* hexagonal Au₄ThCs (space group P6/mmm): DFT-r2SCAN total magnetic moment per atom 0.00 Bohr magnetons per atom
* tetragonal AlLiSiS₄ (space group I4̄): DFT-r2SCAN total magnetic moment per atom 0.00 Bohr magnetons per atom
* tetragonal In₂Nb₃Li (space group P4/mmm): DFT-r2SCAN total magnetic moment per atom 0.00 Bohr magnetons per atom
* cubic In₃FeO₆ (space group Ia3̄): r2SCAN+U total magnetic moment per atom 0.00 Bohr magnetons per atom
* hexagonal CuLi₅As₂ (space group P6̄m2): r2SCAN+rVV10 total magnetic moment per atom 0.00 Bohr magnetons per atom
* monoclinic GeSi₂O₆ (space group C2): DFT-r2SCAN total magnetic moment per atom 0.00 Bohr magnetons per atom
* hexagonal BiNaK₂ (space group P6₃/mmc): r2SCAN+rVV10 total magnetic moment per atom 0.00 Bohr magnetons per atom
* monoclinic Bi₂PbO₄ (space group C2/c): DFT-PBE total magnetic moment per atom 0.00 Bohr magnetons per atom
* LaIO4 (space group Cc): r2SCAN+D4 total magnetic moment per atom 0.00 Bohr magnetons per atom
* tetragonal LaSb₂O₄Cl (space group P4/mmm): DFT-r2SCAN total magnetic moment per atom 0.00 Bohr magnetons per atom
* tetragonal InBAs₂ (space group I4̄2d): DFT-r2SCAN total magnetic moment per atom 0.00 Bohr magnetons per atom
* rhombohedral In₂Tl₂Te₃ (space group R3̄m): DFT-r2SCAN total magnetic moment per atom 0.00 Bohr magnetons per atom
* Ba2AgO (space group Cmme): r2SCAN+rVV10 total magnetic moment per atom 0.11 Bohr magnetons per atom
* hexagonal Al₂InPt₃ (space group P6/mmm): DFT-r2SCAN total magnetic moment per atom 0.00 Bohr magnetons per atom
* BaPoO3 (space group R-3c): r2SCAN+rVV10 total magnetic moment per atom 0.00 Bohr magnetons per atom
* orthorhombic NiNa₂P₂ (space group Cmcm): DFT-r2SCAN total magnetic moment per atom 0.00 Bohr magnetons per atom
* trigonal Mo₆C₂H (space group P3̄1m): DFT-r2SCAN total magnetic moment per atom 0.00 Bohr magnetons per atom
* tetragonal In₂Pt₂Ba (space group I4/mmm): r2SCAN+rVV10 total magnetic moment per atom 0.00 Bohr magnetons per atom
* LaZn4 (space group I4/mmm): DFT-r2SCAN total magnetic moment per atom 0.00 Bohr magnetons per atom
* orthorhombic AlLiCs₂Sb₂ (space group Ibam): r2SCAN+rVV10 total magnetic moment per atom 0.00 Bohr magnetons per atom
* orthorhombic silicon(IV) sulfide: DFT-r2SCAN total magnetic moment per atom 0.00 Bohr magnetons per atom
* tetragonal Be₃PtOs₄ (space group P4/mmm): DFT-r2SCAN total magnetic moment per atom 0.00 Bohr magnetons per atom
* trigonal ordered Sr₀.₅Ca₀.₅AgP (space group P3̄m1): r2SCAN+rVV10 total magnetic moment per atom 0.00 Bohr magnetons per atom
* rhombohedral AlBiTe (space group R3̄m): r2SCAN+rVV10 total magnetic moment per atom 0.00 Bohr magnetons per atom